DFT results

Cd1 Cs6 Pb6 Tl6 [No. 148] by r2SCAN -> magnetic moment 0.00 μB per atom
Ga1 S4 Sc2 [No. 12] by r2SCAN -> magnetic moment 0.00 μB per atom
Ba1 Co1 O8 S2 [No. 148] by HSE06 (remark: the magnetic order is undecided) -> magnetic moment 0.25 μB per atom
In2 O2 Y1 [No. 166] by r2SCAN -> magnetic moment 0.00 μB per atom
Mn3 Rb2 Te4 [No. 72] by r²SCAN+rVV10 -> magnetic moment 0.00 μB per atom
Be7 Cu6 [No. 166] by r2SCAN -> magnetic moment 0.00 μB per atom
Al1 Ge2 K3 Na2 S8 [No. 2] by r2SCAN -> magnetic moment 0.00 μB per atom
Li2I3 [C2/m] by r²SCAN+D4 -> magnetic moment 0.00 μB per atom
gamma-TiCu [P4/nmm] by r2SCAN -> magnetic moment 0.00 μB per atom
S3 Sb1 Sc1 [No. 62] by r²SCAN+D4 -> magnetic moment 0.00 μB per atom
ordered Mg0.5Zn0.5In [No. 123] by r²SCAN+rVV10 -> magnetic moment 0.00 μB per atom
Ga1 Li1 Mo2 O8 W1 [No. 36] by HSE06 -> magnetic moment 0.00 μB per atom